CaCu2O4 (I41/a) / r2SCAN with the gap of HSE06, with independent particles / extinction coefficient k of the film at 365 nm 1.02 / refractive index n of the film at 365 nm 3.42
cubic LiTiPtIn (F-43m), temperature: 600, carriers: holes, doping: 19 / DFT-r2SCAN / AMSET hole mobility along the second-best axis at 600 K 11 cm²/(V s) / ratio of POP to total scattering rate for holes in the pristine crystal at T = 600 K 88 % / intrinsic hole–polar-phonon scattering rate at 600 K 81.6 per ps / AMSET-calculated mobility at 600 K for a hole concentration of 10¹⁹ cm⁻³ 10 cm²/(V s) / AMSET electrical conductivity at 600 K for a hole concentration of 10¹⁹ cm⁻³ 16 S/cm / (S²σ)_max for hole doping along the highest-PF axis (AMSET, T = 600 K) 85.0 μW/(cm K²)
monoclinic YZr2Pt2AuSb4 (Cc) / HSEsol / ΔEf -1.0 eV atom⁻¹
CoNi2Be3 (P-3m1) / phonons alone in r2SCAN, at 300 K / electronic mean free path ℓ at room temperature calculated with r²SCAN 34.8 nm
tetragonal Ba4LaO5 (I4) / DFT-r2SCAN / bulk modulus 75 GPa
FeB4 (P42/nmc) / DFT-r2SCAN / density 4.91 g/cc / energy relative to the most stable decomposition products 163 meV per atom / cohesive energy 5.83 eV atom⁻¹
MgCu6Ga6 (Immm), (031) surface / DFT-r2SCAN / γ_surf 1.1 J/m^2
tetragonal LiLaCu2O4 (I4/mmm) / r2SCAN+U / calculated minimum vertical gap between the valence and conduction bands 1.53 eV / calculated Eg^SOC 0.80 eV
tetragonal CdZn2As2 (I41/acd) / DFT-HSE06 / calculated band gap 0.7 eV
tetragonal CuAl3Sb2Te2(1 1 8) surface (P-4m2) / DFT-r2SCAN / γ_surf 0.5 J/m^2
tetragonal Mg5InAs (P4/mmm) / r2SCAN+rVV10, for the best-conducting or the mean polarisation / energy of the lowest-lying plasmon mode for the most conducting or the mean polarization 12.34 eV
rhombohedral aluminium monosulfide (AlS) (R-3m) / HSE06+D3 / calculated band gap 1.9 eV
ZrCuSiAs-type LaZnAsO / DFT-r2SCAN / ΔEf -2.1 eV atom⁻¹
orthorhombic Fe2OF3 (Amm2) / r2SCAN+U / bulk modulus 134 GPa
Na4Cu2TiSnO8 (P-1) / r2SCAN+U / ΔEf -1.9 eV atom⁻¹
BaLa3LuSi3O13 (P21), temperature: 300 / DFT-HSE06 / HSE06 lattice thermal conductivity along the most conductive direction at room temperature 1.48 W/(m·K) / average isotopically pure lattice thermal conductivity at room temperature (BTE, HSE06) 1.33 W/(m·K) / Γ_4ph/Γ_total of heat-carrying modes (300 K, BTE, HSE06) 17.1 % / MFP below which phonons contribute 50% of κ_lat at room temperature (HSE06, BTE) 18.8 nm / BTE-calculated a-axis lattice thermal conductivity κL at room temperature at the HSE06 level 1.39 W/(m·K) / lattice thermal conductivity along the b axis at room temperature from the Boltzmann transport equation with HSE06 1.19 W/(m·K)
cubic PtSbSe (P213) / DFT (LDA) / net magnetization 0.0 μ_B/atom
orthorhombic CaMg5Pd (Cmcm) / DFT-r2SCAN / ΔEf -0.3 eV atom⁻¹
orthorhombic K2GaVO4 (Pbca) / r2SCAN+U / ΔEf -2.1 eV atom⁻¹
orthorhombic Sr3As4 (Fdd2), temperature: 600, bands: hse06, carriers: electrons, doping: 19 / perturbation theory (r2SCAN) / high-frequency dielectric constant ε∞ used in the AMSET calculation 9.6
orthorhombic DyNiSi (Pnma) / DFT-r2SCAN / bulk modulus 118 GPa
cubic ZrRhAs (F-43m) / DFT-r2SCAN / bulk modulus 160 GPa
rhombohedral Mn6TeO12 (R-3) / DFT-HSE06 / calculated minimum vertical gap between the valence and conduction bands 3.34 eV / density 5.39 g/cc / energy relative to the most stable decomposition products 27 meV per atom
Tc3O8 (Cmmm) / DFT-r2SCAN / ΔEf -1.5 eV atom⁻¹
Ni13O14 (R-3), (2-1-13) surface / DFT-r2SCAN / γ_surf 1.2 J/m^2
RuB3 (P-6m2) / DFT-r2SCAN / density 6.74 g/cc / energy relative to the most stable decomposition products 72 meV per atom / cohesive energy 6.38 eV atom⁻¹ / DOS(EF) 0.56 per eV per atom
rhombohedral Hf2TiB4N (R-3m) / DFT-r2SCAN / r2SCAN resistivity of a square wire of width 8 nm at room temperature 29.5 μΩ-cm
RaNiO3 (P63/mmc), temperature: 300 / DFT-HSE06 / κL along c at room temperature (HSE06, phonon BTE) 47.30 W/(m·K)
cubic CoNi3Si8(2 2 1) surface (Pm-3m), without spin polarization / DFT-r2SCAN / γ_surf 1.5 J/m^2
rhombohedral GaAl2Si2As3 (R3m) / TASK / calculated band gap 1.7 eV
monoclinic OsSiTe (P21/c) / r2SCAN+rVV10 / cell volume per atom 19 Å³/atom
rhombohedral ordered GeTe0.75Se0.25 (R-3m) / r2SCAN+rVV10 / bulk modulus 28 GPa